First-principles data

Zn2SnSe4 in I-4 by r²SCAN => formation energy from the elements -0.65 eV atom⁻¹
orthorhombic CaCe2B2N4 in Immm, No. 71 by r²SCAN => average volume per atom 12.8 Å³/atom
rhombohedral SrSn3Se4 in R-3m, No. 166, (01-18) slab by r2SCAN+rVV10 => valence band maximum below the vacuum level 4.34 eV
Ca5In2Sb6 in Pbam by r²SCAN => average volume per atom 30.7 Å³/atom
orthorhombic Ru2Sn in Pnma, No. 62 by r2SCANh => average volume per atom 15.5 Å³/atom
NaCaAsO4 in Cmcm, (010) surface, on: cation by r²SCAN => cation-site H2O adsorption energy -1.23 eV, cation-site NH3 adsorption energy -1.04 eV, adsorption energy difference (H2O minus NH3) at a metal or metalloid cation site -0.20 eV
tetragonal ErMn2Ge2 in I4/mmm, No. 139 by vdW-DF-cx => formation energy from the elements -0.52 eV atom⁻¹
monoclinic BiWSbO6 in C2, No. 5 by r2SCAN+rVV10 => calculated bandgap energy 1.68 eV
hexagonal Al(IO3)3 in P63, No. 173 by HSE06 => calculated bandgap energy 4.94 eV
hexagonal Zr5Si3N in P63/mcm, No. 193 by a learned potential, Reuss's bound at 300 K, on a structure that the potential relaxed and DFT didn't => Reuss bulk modulus at 300 K from a machine-learning interatomic potential 157.7 GPa
triclinic Sm3Bi5O12 in P1, No. 1 by HSE06 (remark: 4f levels left out) => calculated bandgap energy 3.58 eV
orthorhombic Rb2CdO2 in Pbcn, No. 60, neutral vacancy on the oxygen sublattice, in the oxygen-rich limit by r²SCAN => energy of formation 3.45 eV